First-principles data

the gas-phase reaction Rh(acac)(cod) + NH3 → Rh(NH2)(cod) + Hacac (acac: acetylacetonato, cod: 1,5-cyclooctadiene) was studied in ωB97M(2)//PBE0-D3(BJ) (remark: not checked against measurements), where its ΔH(298 K) of reaction equals 189.9 kJ/mol.
Within CCSD(T)//PBE0-D3(BJ), the gas-phase reaction GeH3(nPr) → GeH4 + propene (remark: not checked against measurements) is found to have a ΔH(298 K) of reaction of 98.6 kJ/mol.